Computed values

formula & system & theory & remark & shortest Ag–Se interatomic distance for Ag with 6 neighbours [Å] & max d(Ag-Se) for CN(Ag) = 6 [Å] & In-Se bond length (6-coordinated In) [Å] \\
\hline
AgInP$_{2}$Se$_{6}$ (monolayer, CuInP$_{2}$S$_{6}$-type) & relaxed from a polar start, dipole pointing down & r²SCAN+rVV10 & not checked against measurements; it has no polar well & 2.86 & 2.87 & 2.77 \\